Calculated properties

Crystal & Space group & Case & Theory & Remark & Antisite pair formation energy (nearby sites) [eV] \\
\hline
alpha-P₃N₅ & C2/c, monoclinic & N_P–P_N double antisite, charge: 0 & r²SCAN & ends as another defect, in which an exchanged atom lies far from the site that it was given & 7.48 \\
Mg₃ReH₇ & P6₃/mmc, hexagonal & Mg_Re–Re_Mg double antisite, charge: 0 & r²SCAN & Another defect let the crystal relax to a form that is 2 meV per atom lower, so the crystal is unstable at 0 K & 5.16 \\
Sc₅Ge₃ & P6₃/mcm, hexagonal & Ge_Sc–Sc_Ge double antisite, charge: 0 & r²SCAN & - & 5.25 \\
hexagonal Mn₃Ga & - & Ga_Mn–Mn_Ga double antisite, charge: 0 & r²SCAN & - & 0.54 \\
LaCuIn & P6̄2m, hexagonal & Cu_In–In_Cu double antisite, charge: 0 & r²SCAN & - & 0.87 \\
TlIn₃F₁₀ & Pmma, orthorhombic & In_Tl–Tl_In double antisite, charge: 0 & r²SCAN & - & 3.73 \\
HgCd₃Se₄ & P4̄3m, cubic & Cd_Hg–Hg_Cd double antisite, charge: 0 & r2SCAN+rVV10 & - & -0.01 \\
La₂CuMnSe₅ & Cmc2₁, orthorhombic & Cu_Mn–Mn_Cu double antisite, charge: 0 & r²SCAN & - & 0.37 \\
TeO₃ & R3̄c, rhombohedral & O_Te–Te_O double antisite, charge: 0 & r²SCAN & ends as another defect, in which an exchanged atom lies far from the site that it was given & 9.40 \\
SrPdF4 & I4/mcm & Pd and Sr on each other's sites, charge: 0 & r²SCAN & - & 2.44 \\
Sc₂Hf₃N₄ & P3̄m1, trigonal & Hf_Sc–Sc_Hf double antisite, charge: 0 & r²SCAN & - & -0.25 \\
In₄GeS₄ & Pa3̄, cubic & Ge_In–In_Ge double antisite, charge: 0 & r²SCAN & - & 0.89 \\
La₂ZnRhO₆ & P2₁/c, monoclinic & Rh_Zn–Zn_Rh double antisite, charge: 0 & r²SCAN & - & 0.67 \\
YBiO3 & Pnma & Bi and Y on each other's sites, charge: 0 & r²SCAN & - & 0.55 \\
Cd₄Te₃Se & P4̄3m, cubic & Cd_Te–Te_Cd double antisite, charge: 0 & r2SCAN+rVV10 & ends as another defect, in which an exchanged atom lies far from the site that it was given & 4.13 \\
hexagonal Li₂O₂ & - & Li_O–O_Li double antisite, charge: 0 & r²SCAN & ends as another defect, in which an exchanged atom lies far from the site that it was given & 3.67 \\
Ho3Pt2Ga9 & Immm & Ga and Pt on each other's sites, charge: 0 & r²SCAN & - & 0.01 \\
KH2PO4 & Fdd2 & H and O on each other's sites, charge: 0 & r²SCAN & ends as another defect, in which an exchanged atom lies far from the site that it was given & 5.70 \\
CsPb & I41/acd & Cs and Pb on each other's sites, charge: 0 & r²SCAN & ends as another defect, in which an exchanged atom lies far from the site that it was given & 2.17 \\
TiGeTe₆ & C2/m, monoclinic & Ge_Ti–Ti_Ge double antisite, charge: 0 & r2SCAN+rVV10 & - & 0.98 \\
La₂MnAgAs₂O₂ & P4̄m2, tetragonal & Ag_Mn–Mn_Ag double antisite, charge: 0 & r²SCAN & - & -0.22 \\
K₄NdDy₃Te₈ & R3̄m, rhombohedral & Dy_Nd–Nd_Dy double antisite, charge: 0 & r2SCAN+rVV10 & - & -0.02 \\
TiAl2 & Cmmm & Al and Ti on each other's sites, charge: 0 & r²SCAN & - & 1.60 \\
MnFe₄B₂P & I4/mcm, tetragonal & Fe_Mn–Mn_Fe double antisite, charge: 0 & r²SCAN & - & -0.15 \\